[r²SCAN on r²SCAN+rVV10 geometries] ZnO(0001) (wurtzite, hydroxylated, 5.6 bridging OH/nm²), surface Zn atom (bonded to 4 O; 1.3 Å below the adsorbate-free surface's top heavy atom; one of 2 alike) beside intact adsorbed MeOH, θ = 0.92 nm⁻² (remark: the slab has an unscreened polarization field; a bond of the surface opens): ground-state Bader charge of Zn = 1.27 e, Bader charge on core-ionised Zn, counting the hole's positive charge = 1.85 e, range of initial-state Zn 2p3/2 core-level shifts among like atoms (max − min) = 0.24 eV
[r²SCAN on r²SCAN+rVV10 geometries] bare a-InGaZnO4 surface, surface Zn atom (bonded to 3 O, and to Cl of the adsorbate; 1.7 Å below the adsorbate-free surface's top heavy atom) beside intact adsorbed AlCl3, θ = 0.86 nm⁻² (remark: one small patch, and a learned potential made the glass): ground-state Bader charge of Zn = 1.25 e, Bader charge on core-ionised Zn, counting the hole's positive charge = 1.83 e